Na<sub>Cu</sub>-Cl<sub>O</sub> in cuprite (Cu<sub>2</sub>O) (net charge +1 e) was studied in r2SCAN (remark: such values missed their lab check, which had only other elements), where its initial-state Cu 2p binding-energy shift from the perfect crystal (one atom 2.7 Å from the defect's centre) equals 0.58 eV, its initial-state Cu 2p binding-energy shift from the perfect crystal (one atom 2.9 Å from the defect's centre) equals 0.73 eV, its initial-state Cu 2p binding-energy shift from the perfect crystal (mean over 2 atoms 3.1 Å from the defect's centre) equals 0.38 eV, its initial-state Cu 2p binding-energy shift from the perfect crystal (one atom 3.2 Å from the defect's centre) equals 0.74 eV, its initial-state Cu 2p binding-energy shift from the perfect crystal (one atom 3.3 Å from the defect's centre) equals 0.29 eV and its initial-state Cu 2p binding-energy shift from the perfect crystal (mean over 2 atoms 3.4 Å from the defect's centre) equals 0.32 eV.